Computed values

We ran GFN1-xTB (tight binding) on titanium diselenide (P2_1/c) (remark: without LO-TO splitting) and found that its highest optical phonon frequency at Γ is 243 cm-1.
When ScCu4Ga (F-43m) is calculated with vdW-DF-C09 (remark: without LO-TO splitting), the highest optical phonon frequency at Γ is 364 cm-1.
We ran PET-MAD-S 1.6 (machine-learned potential) on LuInSe2 (R3m) (under biaxial strain of +0.5% in the (0001) plane) (remark: without LO-TO splitting) and found that its highest optical phonon frequency at Γ is 165 cm-1.
When PS (C2/c) is calculated with HSE06+D3 (remark: without LO-TO splitting), the highest optical phonon frequency at Γ is 491 cm-1.
When WTa3C4 (Amm2) is calculated with r2SCAN (remark: without LO-TO splitting), the highest optical phonon frequency at Γ is 732 cm-1.
We ran HSE06 on Sc2FePd (P4/mmm) (remark: without LO-TO splitting) and found that its highest optical phonon frequency at Γ is 336 cm-1.
When MoTi2SiC4 (P3m1) is calculated with PBEsol (remark: without LO-TO splitting), the highest optical phonon frequency at Γ is 778 cm-1.
We ran PBEsol on Sc2HfAg (P4/mmm) (remark: without LO-TO splitting) and found that its highest optical phonon frequency at Γ is 193 cm-1.
We ran PET-OMat-S+D3(BJ) (machine-learned potential) on NbFeAs (F-43m) (remark: without LO-TO splitting) and found that its highest optical phonon frequency at Γ is 307 cm-1.
When aluminum antimonate (P2/c) (at the lattice parameters of AlVO4) is calculated with r2SCAN (remark: without LO-TO splitting), the highest optical phonon frequency at Γ is 920 cm-1.
When TiMnRhSn (F-43m) is calculated with LDA (remark: without LO-TO splitting), the highest optical phonon frequency at Γ is 245 cm-1.
When HgBe7S5Se3 (P3m1) is calculated with PBEsol (remark: without LO-TO splitting), the highest optical phonon frequency at Γ is 637 cm-1.
We ran r2SCAN on Cd3ZnS3Te (P3m1) ((0001) plane strained biaxially by +3%, remaining dimensions unchanged) (remark: without LO-TO splitting) and found that its highest optical phonon frequency at Γ is 304 cm-1.
When YMn2GeSi (I4mm) is calculated with HSE06 (remark: doubtful; without LO-TO splitting), the highest optical phonon frequency at Γ is 371 cm-1.
When YGa4ScN6 (P3m1) (on the lattice of YGa4AlN6) is calculated with PBEsol (remark: without LO-TO splitting), the highest optical phonon frequency at Γ is 774 cm-1.
We ran PET-OMAD-S (machine-learned potential) on RbIrS2 (R-3m) (remark: without LO-TO splitting) and found that its highest optical phonon frequency at Γ is 342 cm-1.
We ran PBEsol on Ag8SF6 (R-3) (under biaxial strain of +1% in the (10-10) plane) (remark: without LO-TO splitting) and found that its highest optical phonon frequency at Γ is 368 cm-1.
When YCuAl2 (Cmcm) is calculated with SevenNet-l3i5 (machine-learned potential) (remark: doubtful: it relaxed to a cell whose proportions differ from the given one's by over 8%; without LO-TO splitting), the highest optical phonon frequency at Γ is 315 cm-1.
We ran HSE06 on Sc2HfInC (P4/mmm) (+1% uniaxial strain along [110]) (remark: without LO-TO splitting) and found that its highest optical phonon frequency at Γ is 552 cm-1.
When Na2NiO2 (P-3m1) is calculated with PBEsol+U (remark: doubtful; without LO-TO splitting), the highest optical phonon frequency at Γ is 415 cm-1.
We ran PET-MAD-S 1.6 (machine-learned potential) on Ti3IrAgIn3 (P-6) (remark: without LO-TO splitting) and found that its highest optical phonon frequency at Γ is 266 cm-1.
We ran HSE06 on Ru2CoAl3 (P4/mmm) (remark: without LO-TO splitting) and found that its highest optical phonon frequency at Γ is 408 cm-1.
When InAlBP3 (P3m1) is calculated with HSE06 (remark: without LO-TO splitting), the highest optical phonon frequency at Γ is 729 cm-1.
We ran SevenNet-l3i5 (machine-learned potential) on TaNbSi (Fmmm) (remark: without LO-TO splitting) and found that its highest optical phonon frequency at Γ is 367 cm-1.
When Sr2CdAsSb (Cmc2_1) ((010) plane strained biaxially by +1.5%, remaining dimensions unchanged) is calculated with HSE06 (remark: without LO-TO splitting), the highest optical phonon frequency at Γ is 159 cm-1.
When MoPt2Au2 (P-3m1) is calculated with EAM (force field) (remark: without LO-TO splitting), the highest optical phonon frequency at Γ is 189 cm-1.
When Sc6As2PSe3 (C2/m) (uniaxial [100] strain of -1.2%) is calculated with r2SCAN (remark: without LO-TO splitting), the highest optical phonon frequency at Γ is 320 cm-1.
When Pd3Ag3Sn2 (P-6m2) is calculated with PBEsol (remark: without LO-TO splitting), the highest optical phonon frequency at Γ is 190 cm-1.
We ran PBEsol on CdGeTeO6 (P312) (remark: without LO-TO splitting) and found that its highest optical phonon frequency at Γ is 684 cm-1.
We ran SevenNet-0 (machine-learned potential) on ScSbF6 (C2/m) (remark: without LO-TO splitting) and found that its highest optical phonon frequency at Γ is 529 cm-1.
We ran PET-OMat-S (machine-learned potential) on K3In2I5 (I4/mmm) (remark: without LO-TO splitting) and found that its highest optical phonon frequency at Γ is 108 cm-1.
When ReCoGe (P6_3/mmc) is calculated with HISS (remark: doubtful: the result may have an error that comes from the set-up or the analysis; without LO-TO splitting), the highest optical phonon frequency at Γ is 282 cm-1.